crystal, system, theory, remark, Arrhenius activation energy of the reaction from the adsorbed state (250 °C) [eV], log10 of the rate constant of the reaction from the adsorbed state in s⁻¹ (250 °C), log10 of the reverse rate constant in s⁻¹ (250 °C), log10 of the reaction probability per collision (250 °C)
a-SiO2 slab with 4.1 surface OH per nm², "reaction O-H* + HfCl4 → O-HfCl3* + HCl at a full inhibitor layer of (dimethylamino)trimethylsilane (bound by SiMe3(NMe2) + H* → SiC3H9* + C2H7N; 2.8 per nm²), 1.45 nm² cell, gas at 10 Pa", transition-state theory on HSE06-D3(BJ)//r²SCAN+rVV10, not checked against measurements; one patch of a glass that a learned potential made; the slab has a lower form; with estimated vibrations, 1.32, -1.1, 5.8, -12.2